DFT results

Calculations on ScAlN2(110)/Mo(110) with r2SCAN+rVV10 (remark: this method missed its lab check) yield an electronic permittivity of the film along the normal of 5.37.
Calculations on Mg(OH)2(0001)/RuAl(110) with r2SCAN+rVV10 (remark: this method missed its lab check) yield an electronic permittivity of the film along the normal of 2.55.